{"formula": "dissociation of adsorbed CH2OH into adsorbed HCHO and H on Pt(111)", "xc": "optB88-vdW//rev-vdW-DF2", "remark": "the same calculation in rev-vdW-DF2 missed its lab check", "activation barrier from the adsorbed reactant [eV]": 0.80}
{"formula": "the reaction CH3CH2CH2CH3* → CH3CH2CH2CH2* + H* on Mo/Si-terminated tetragonal MoSi2(110)", "xc": "r2SCAN+rVV10//rev-vdW-DF2", "remark": "the same calculation in rev-vdW-DF2 missed its lab check", "activation barrier from the adsorbed reactant [eV]": 1.12, "energy of the transition state relative to the gas-phase reactant [eV]": 0.50}
{"formula": "the reaction SiF3N(CH3)2* → N(CH3)2* + SiF3* on Si-terminated C49-TiSi2(021) (axes a < c < b)", "xc": "r2SCAN+rVV10//rev-vdW-DF2", "remark": "the same calculation in rev-vdW-DF2 missed its lab check; DFT didn't follow the whole path", "activation barrier from the adsorbed reactant [eV]": 0.62, "energy of the transition state relative to the gas-phase reactant [eV]": 0.06}
{"formula": "the reaction CH3NC(CH3)NCH2* → CH3NC(CH3)NCH* + H* on Al/Ni-terminated NiAl(110)", "xc": "optB88-vdW//rev-vdW-DF2", "remark": "the same calculation in rev-vdW-DF2 missed its lab check", "activation barrier from the adsorbed reactant [eV]": 0.73, "energy of the transition state relative to the gas-phase reactant [eV]": -1.68}
{"formula": "the reaction CCHCHC(CH)CHC* → CCHCHC(C)CHC* + H* on Rh(111)", "xc": "RPBE//rev-vdW-DF2", "activation barrier from the adsorbed reactant [eV]": 0.30}
{"formula": "the reaction Ru(chd)(CO)3* → Ru(CO)3* + chd* on Ru(0001) precovered with 7.5 O per nm²", "case": "1.59 nm² cell, chd: 1,3-cyclohexadiene", "xc": "rev-vdW-DF2", "remark": "this method missed its lab check on clean surfaces' barriers; only an estimate, as no saddle converged", "activation barrier from the adsorbed reactant [eV]": 2.43, "energy of the transition state relative to the gas-phase reactant [eV]": -0.19}
{"formula": "reaction cyclo[C(CH)CCHCHCH]* → cyclo[CCCHCHCH]* + CH* on Al/Sc-terminated Al3Sc(111)", "xc": "optB88-vdW//rev-vdW-DF2", "remark": "the same calculation in rev-vdW-DF2 missed its lab check", "activation barrier from the adsorbed reactant [eV]": 1.10}
{"formula": "decomposition of adsorbed TiI3 to adsorbed TiI2 and adsorbed I on silicon-terminated TiSi(210) (indexed with b < c < a)", "xc": "r2SCAN+rVV10//rev-vdW-DF2", "remark": "the same calculation in rev-vdW-DF2 missed its lab check; the top lies below the separated reactants or products", "activation barrier from the adsorbed reactant [eV]": 0.56}